Calculated properties

Crystal & Space group & Case & Functional & Remark & Result \\
\hline
α-Al$_2$O$_3$ & R$\bar{3}$c & Zn$_{Al}$–Hf$_{Al}$, charge +1, spin 1/2, about C1 symmetry, nucleus: O with 4 Al at 1.86 to 1.99 Å, 2.4 Å from the atom with the most spin & hybrid DFT (HSE06) & HSE06, which gave the structure, may spread the hole too far & ¹⁷O hyperfine coupling (A$_{xx}$ + A$_{yy}$ + A$_{zz}$)/3 -12.1 MHz; A$_{dip}$(¹⁷O) (A∥ = A$_{iso}$ + 2A_dip) -15.1 MHz; nuclear quadrupole coupling constant of ¹⁷O 2.74 MHz; asymmetry of the EFG tensor 0.40; integrated spin magnetization in the atom's Voronoi volume 0.087 electrons; l = 0 projected spin population in the atom's PAW sphere 0.002 electrons \\
(Mg, Sb) co-doped anatase TiO$_2$ (4 Mg_Ti + 8 Sb_Ti in 12 f.u.) & - & lowest in energy of the arrangements tried, relaxed to σ$_{ij}$ = 0, Cm space group & r2SCAN+rVV10 & not checked against measurements & effective coordination number (ECN) of magnesium 5.9; maximum displacement d$_{max}$ of Mg from its ideal site 0.11 Å; maximum displacement d$_{max}$ of O from its ideal site 0.14 Å \\
diffusion of Si along the Σ11 (113)[1$\bar{1}$0] symmetric tilt GB in fcc Rh & - & - & RPBE & the same calculation in r2SCAN missed its lab check & energy of substitutional Si relative to the lowest-energy Si configuration there 0.00 eV; energy difference between the substitutional Si–vacancy pair on Rh sites and the most stable state of Si there 1.29 eV; ΔE of the Si interstitial or interstitialcy vs. the most stable Si configuration there 0.84 eV \\
non-crystalline As$_2$Se$_3$ & - & reaction As-Se + HCl → As-Cl + H-Se of one molecule with one As-Se bond, lowest value found among bonds of this type & rev-vdW-DF2 on r2SCAN+rVV10 geometries & the same calculation in r2SCAN+rVV10 missed its lab check on reaction energies; a learned potential made the glass & reaction energy relative to the gas-phase molecule and the pristine glass (negative = exothermic) -0.32 eV \\